DFT results

- rhombohedral AlCaCuZn (space group R3m): r2SCAN Ca 3d partial density of states at the Fermi level per eV per Ca atom 0.48, Cu 3d partial density of states at the Fermi level per eV per Cu atom 0.067, Zn 3d partial density of states at the Fermi level per eV per Zn atom 0.009, Al 3p partial density of states at the Fermi level per eV per Al atom 0.39
- tetragonal InPd12Zr3 (space group P4/mmm): r2SCAN CIE L* 84, CIE 1976 a* coordinate -1, yellowness (b*) -1, metric chroma C*ab 2
- Na3Mn2CrTe6 (space group C2/m): r2SCAN+rVV10 mean Bader charge on sodium atoms 0.84 e, mean Bader charge on manganese atoms 1.00 e, mean Bader charge on chromium atoms 1.06 e, mean Bader charge on tellurium atoms -0.93 e
- tetragonal AuPt2Ti (space group P4/mmm): r2SCAN ε2^inter(3 eV) 40, ε2^inter(5 eV) 7.7
- YScInAl (space group P4mm): r2SCAN Y 4d partial density of states at the Fermi level per eV per Y atom 0.63, Sc 3d partial density of states at the Fermi level per eV per Sc atom 0.64, In 5s partial density of states at the Fermi level per eV per In atom 0.040, In 5p partial density of states at the Fermi level per eV per In atom 0.17, Al 3p partial density of states at the Fermi level per eV per Al atom 0.13
- monoclinic Ba5N6Zr2 (space group C2/c): r2SCAN conduction-band effective mass 0.64 m0
- CsBiHgTe3 (space group Cmcm): r2SCAN+rVV10 Cs 5p electron count per atom (filled states) 6.0, barycentre of the filled part of the Cs 5p band referenced to the valence band edge Ev -8.28 eV, Bi 6s electron count per atom (filled states) 2.0, barycentre of the filled part of the Bi 6s band referenced to the valence band edge Ev -10.42 eV, Bi 6p electron count per atom (filled states) 2.5, Hg 5d electron count per atom (filled states) 10
- orthorhombic CuS4SnZr (space group Imma): r2SCAN unscreened plasma energy of the conduction electrons 2.41 eV, lowest bare plasma energy over all polarisations 1.84 eV, first (lowest) plasmon energy 0.83 eV, spectral width of the transmission window above the plasmon 0.03 eV, solar absorptance of an opaque sample 67 %, daylight transmittance of a 10 nm film 49 %
- Ba7Ca5 (space group C2/m): r2SCAN DOS at the Fermi level 0.85 per eV per atom
- triclinic Ag3Cr(NH3)6(CN)6·2H2O (space group P-1): r2SCAN+rVV10 saturation magnetic polarisation Js 0.076 T
- YAg2Zn2 (space group I4/mmm): r2SCAN Y 4d electron count per atom (filled states) 2.4, normalized first moment of the occupied Y 4d projected density of states about EF -1.90 eV, Ag 4d electron count per atom (filled states) 9.8, normalized first moment of the occupied Ag 4d projected density of states about EF -5.05 eV, Zn 3d electron count per atom (filled states) 10, normalized first moment of the occupied Zn 3d projected density of states about EF -7.53 eV
- tetragonal Au3Ba2SbSn4 (space group P-4m2): r2SCAN absolute value of eQV_zz/h at the antimony nucleus 255 MHz, highest Sb NQR frequency 76.6 MHz
- Fe2CrO5 (space group Cmcm): r2SCAN+U conduction-band density-of-states effective mass 13 m0, Nc at 300 K 1.2e+21 per cm³, ΔE to next CB (same spin) 0.00 eV, mh 4.3 m0, m*_DOS,h 7.3 m0, effective density of states in the valence band at 300 K 5e+20 per cm³
- Y3TaPt12 (space group P4/mmm): r2SCAN Ta-site Vzz -6.03 ×10²¹ V/m², EFG asymmetry (Ta) 0.00, absolute value of eQV_zz/h at the tantalum nucleus 462 MHz, highest Ta NQR frequency 99.0 MHz
- orthorhombic FeN3Np2 (space group Immm): r2SCAN average Bader volume of Fe 10.7 Å^3, average Bader volume of Np 16.8 Å^3, average Bader volume of N 11.1 Å^3
- hexagonal Cs3H9Rh2 (space group P63/mmc): HSE06 computed E_gap 3.61 eV
- BaCuBi (space group P-6m2): HSE06 computed minimum vertical gap between the valence and conduction bands 0.85 eV, computed Eg^SOC 0.00 eV
- trigonal Cl9Mn2RbTl3 (space group P-3m1): r2SCAN+U+rVV10 Rb-site Vzz -5.99 ×10²¹ V/m², EFG asymmetry (Rb) 0.00, absolute value of eQV_zz/h at the rubidium nucleus 19.3 MHz, highest Rb NQR frequency 9.67 MHz, Mn-site Vzz 1.32 ×10²¹ V/m², EFG asymmetry (Mn) 0.00
- monoclinic C16H10AgClN2O4 (space group Pc): r2SCAN+rVV10 Pugh's ductility index (B/G) 2.76, longitudinal wave speed cL 3.38 km s⁻¹, transverse sound velocity 1.67 km s⁻¹, average speed of sound 1.87 km s⁻¹, characteristic Debye temperature Θ 258 K, κL,min 0.80 W/(m·K)
- triclinic Co2Ir2Ni (space group P-1): r2SCAN modulus of the Co atomic spin moment with SO coupling 2.03 Bohr magnetons, modulus of the Ni atomic spin moment with SO coupling 0.77 Bohr magnetons, modulus of the Ir atomic spin moment with SO coupling 0.42 Bohr magnetons, total spin moment (SOC included) 5.34 μB per formula unit
- epsilon-diiron carbide (space group P-31m): r2SCAN Fe 3d electron count per atom (filled states) 6.6, normalized first moment of the occupied Fe 3d projected density of states about EF -3.10 eV, C 2p electron count per atom (filled states) 3.5, normalized first moment of the occupied C 2p projected density of states about EF -5.91 eV
- orthorhombic Co4La3 (space group Immm): r2SCAN distance between nearest cobalt atoms 2.28 Å, minimum La–Co interatomic distance 3.02 Å
- orthorhombic Ba2CrN4Sr (space group Pmmn): r2SCAN computed E_gap 1.23 eV
- tetragonal Al3BiPd12 (space group P4/mmm): r2SCAN unscreened plasma energy of the conduction electrons 3.47 eV, lowest bare plasma energy over all polarisations 3.06 eV, localised surface plasmon Q factor (−ε1/ε2) for 633 nm light 0.19, solar absorptance of an opaque sample 37 %, daylight transmittance of a 10 nm film 16 %, width of the hyperbolic frequency range 0.00 eV
- orthorhombic CoHfSi (space group Pnma): r2SCAN average Bader volume of Hf 13.2 Å^3, average Bader volume of Co 13.7 Å^3, average Bader volume of Si 16.2 Å^3
- orthorhombic In2LaSr3 (space group Pmc21): r2SCAN DOS at the Fermi level 1.10 per eV per atom
- cubic BaInMgSr (space group F-43m): r2SCAN bulk modulus 23 GPa
- cubic CRu3Zr (space group Pm-3m): r2SCAN Zr 4d partial density of states at the Fermi level per eV per Zr atom 0.035, Ru 4d partial density of states at the Fermi level per eV per Ru atom 0.41, C 2p partial density of states at the Fermi level per eV per C atom 0.011
- CeTiO4 (space group P2/c): r2SCAN conduction-band density-of-states effective mass 12 m0, Nc at 300 K 1.1e+21 per cm³, energy of the next conduction band above the lowest one 0.00 eV, mh 1.6 m0, m*_DOS,h 2.7 m0, effective density of states in the valence band at 300 K 1.1e+20 per cm³
- AuSn3Te4 (space group R3m): r2SCAN+rVV10 mean atomic volume 31.0 Å³/atom
- Zr6P2N (space group C2/m): r2SCAN reflectance at a wavelength of 450 nm 51 %, reflectance at a wavelength of 550 nm 52 %, reflectance at a wavelength of 633 nm 52 %, reflectance at a wavelength of 650 nm 52 %
- hexagonal tripotassium arsenide (space group P63/mmc): r2SCAN+rVV10 shifted to the HSE06 gap no(589 nm) 3.21, n (E ∥ c, λ = 589 nm) 3.30